Calculated properties

1. tetragonal Ta2Mo2C3 (space group I4/mmm): r2SCAN net magnetization 0.0 Bohr magnetons per atom
2. orthorhombic ScHfGe2N5 (space group Pnma): r2SCAN theoretical electronic band gap 1.6 eV